First-principles data

[Y(HPO4)(H2O)7]⁺(aq), dodecahedral, singlet, ligand bound by 1 phosphoryl O, protonated at phosphoryl O; ligand, in any protonation state: phosphate | ωB97M-V/SMD//B3LYP-D4 with 12 explicit outer waters | summed IAO partial charge of the outer waters: 0.15 e